We ran DFT (PBEsol) on the (112̄0) face of Cd1 S2 Zn1 [P3m1] (7.9 Å film) and found that its EA is 4.01 eV.
When a neutral S-on-Mo antisite defect (SMo) (site 1 of 2) in Mo2 S8 Ta1 Ti1 [Pmm2] (24-atom cell) is calculated with PBE+D3(BJ), the mean density of states in a window of roughly ±0.4 eV centred on E_F is 0.459 states/eV per atom.
We ran DFT (PBEsol) on Mg2 O3 Zn1 [Immm] and found that its calculated min. direct gap is 3.515 eV.
When O6 Sr2 Ti1 Zr1 [Fm3̄m] is calculated with DFT (PBE), the D_calc is 5.108 g/cc, the mean nearest-neighbour (NN) spacing is 2.161 Å, the cell parameter a is 8.111 Å, the average bond length from Ti to its 6 closest atoms is 1.970 Å and the average bond length from Zr to its 6 closest atoms is 2.085 Å.